Calculated properties

optPBE-vdW gives BaPdMnGa in R3m a calculated Eg of 0.0 eV. hybrid DFT (HSE06) predicts that Heusler TiPd2Al in Fm-3m has a calculated Eg of 0.0 eV.